{"compound": "amorphous In-Ga oxide (In:Ga = 1:1)", "system": "Ga atom (bonded to 4 O; 2.92 Å from the defect) at interstitial H (charge -1; as a hydroxyl; nearest metals Ga at 2.4 Å, In at 2.6 Å, Ga at 2.9 Å, Ga at 3.0 Å and Ga at 3.1 Å)", "method": "r2SCAN", "remark": "not checked against measurements; a learned potential made the glass; metals trap two of the electrons, and in HSE06 such forms are almost never as stable as charge +1; includes a lasting rearrangement of the glass; without the cell's charged background, about 0.2 eV higher per unit of positive charge; with the core hole its sign may differ", "initial-state contribution to the Ga 1s binding energy shift from the average over Ga atoms in the defect-free film [eV]": 0.10, "initial-state ΔBE(Ga 1s) vs. the same atom without the defect [eV]": 0.04}
{"compound": "amorphous Ga₂O₃", "system": "Ga atom (bonded to 5 O; 2.77 Å from the defect) at interstitial H (charge -1; as a hydroxyl; nearest metals Ga at 2.4 Å, Ga at 2.6 Å, Ga at 2.7 Å, Ga at 2.8 Å and Ga at 2.9 Å)", "method": "HSE06 on r²SCAN geometries", "remark": "such values missed their lab check; a learned potential made the glass; metals trap two of the electrons, and in HSE06 such forms are almost never as stable as charge +1; includes a lasting rearrangement of the glass", "⁷¹Ga QCC (C_Q) [MHz]": 13.6}
{"compound": "splitting of surface-bound SiI₃OC(CH₃)(CHC(CH₃)(O)) into surface-bound acac and SiI₃ fragments on the RhSi(011) slab terminated by silicon (structure type MnP, cell edges b < a < c)", "system": "acac: acetylacetonate", "method": "harmonic transition-state theory on r²SCAN+rVV10//rev-vdW-DF2", "remark": "the same calculation in rev-vdW-DF2 missed its lab check on barriers; a lower, chelated state may have been missed; only an estimate, as no saddle converged; a reactant or product has no intact minimum; further bonds break past the saddle", "log10 of the rate constant of the forward reaction in s⁻¹ at 200 °C": 4.9, "log10 of the rate constant of the forward reaction in s⁻¹ at 300 °C": 6.2, "log10 of the rate constant of the forward reaction in s⁻¹ at 400 °C": 7.1}
{"compound": "amorphous In-Ga-Zn-O (In:Ga:Zn = 5:1:3)", "system": "O atom (bonded to 1 In and 2 Ga; 1.65 Å from the defect) at interstitial H (charge -1; as a hydroxyl; nearest metals Ga at 2.4 Å, In at 2.4 Å, In at 2.7 Å, Ga at 2.9 Å and In at 2.9 Å)", "method": "r2SCAN", "remark": "not checked against measurements; a learned potential made the glass; the structure isn't a minimum in HSE06; metals trap two of the electrons, and in HSE06 such forms are almost never as stable as charge +1; includes a lasting rearrangement of the glass; without the cell's charged background, about 0.2 eV higher per unit of positive charge; with the core hole its sign may differ", "initial-state contribution to the O 1s binding energy shift from the average over O atoms in the defect-free film [eV]": 0.84, "initial-state ΔBE(O 1s) vs. the same atom without the defect [eV]": 0.26}
{"compound": "Br⁻ production by DEA to gas-phase GeH₂Br₂ with GeH₂Br as the neutral fragment", "method": "PBE0-D3(BJ)//ωB97X-D3(BJ)", "remark": "not checked against measurements", "E_th (thermochemical, 0 K) [eV]": 0.16}
{"compound": "reaction of adsorbed cyclo[CH(O)CHCHCHCHCH] with adsorbed O to adsorbed cyclo[CCHCH(O)CHCHCH] and OH on Ru(101̄5)", "method": "RPBE//rev-vdW-DF2", "activation barrier with respect to the separately adsorbed reactants [eV]": 1.38}
{"compound": "three-coordinated Si bonded to one Ge, one O and one Si near the interface of HfO₂/SiO₂ on Si₀.₇₅Ge₀.₂₅(001) biaxially strained to Si", "system": "0.6 Å into the Si0.75Ge0.25 from interface 1, the upper (001) face of Si0.75Ge0.25 against SiO2, total charge 0, reaction: Si• + H2S → Si-SH + H", "method": "HSE06", "remark": "one path at one site in one model; the released atom ends up bonded, not free; an end point may not be fully relaxed; more than one step, with one saddle converged; the path dips below its end; not checked against measurements", "reverse activation energy [eV]": 0.33}
{"compound": "gaseous Cu(acac)(OH2)", "system": "name: (acetylacetonato)(aqua)copper", "method": "ωB97M-V without VV10//ωB97X-D3(BJ)", "remark": "not checked against measurements", "α_iso (static, electronic) [Å³]": 15.3}
{"compound": "amorphous SiO₂ with 4.1 OH/nm²", "system": "reaction O-H* + Ru(cymene)(chd) → O-Ru(chd)(cymene·H)* (Ru(cymene)(chd) = (1,3-cyclohexadiene)(p-cymene)ruthenium), A = 1.45 nm² per cell", "method": "HSE06-D3(BJ)//r²SCAN+rVV10", "remark": "r2SCAN+rVV10 missed its lab check on barriers; a lower path may exist; one patch of a glass that a learned potential made; the reference surface relaxed to a lower form; the slab has a lower form", "E_TS relative to the separated reactants [eV]": 0.36}
{"compound": "fluorosilicate glass (SiOF) with 7% F (modelled as Si36F8O68)", "system": "one NH3 molecule, at one cell's bottleneck, centred 2.26 Å from the nearest atom of the undisturbed glass, closest contact H to O 2.19 Å", "method": "r²SCAN+rVV10", "remark": "not checked against measurements; the glass is a bond-switching model; a lower path may be missing", "overall permeation barrier along the optimal minimum-energy path (MEP) through the glass, referenced to the isolated gas species [eV]": 0.19, "E_TS − E_min for diffusion (TS: highest point of the easiest path through the glass, min: lowest-energy site) [eV]": 0.73, "zero-point energy (ZPE) correction to the energy barrier for permeation [eV]": 0.12}
{"compound": "the reaction CH3CH2CH2* → CH3CHCH2* + H* on Si-terminated PtSi(011) (axes b < a < c)", "method": "harmonic transition-state theory on RPBE//rev-vdW-DF2", "log10 of the rate constant of the forward reaction in s⁻¹ at 200 °C": -0.5, "log10 of the rate constant of the forward reaction in s⁻¹ at 300 °C": 1.8, "log10 of the rate constant of the forward reaction in s⁻¹ at 400 °C": 3.4, "log10 of the reverse rate constant in s⁻¹ at 300 °C, per site at unit coverages": 1.2}
{"compound": "rock-salt TaC(001) / bcc Mo(110) junction", "system": "layers listed bottom to top, 5:7 commensurate supercell, up to 0.6% strain, close-packed directions misaligned by 9° between successive crystals", "method": "PBEsol + Landauer transport", "remark": "the same calculation in r2SCAN missed its lab check on sharp joins of pure metals; an idealized interface", "areal resistance [fΩ m²]": 1.48, "average electron backscattering probability at the interface for incidence from the lower TaC [%]": 55.6, "mean probability of electron backscattering into the upper Mo for incidence from that side [%]": 65.8, "specific Landauer conductance (per unit area) [×10¹⁵ S/m²]": 0.4091}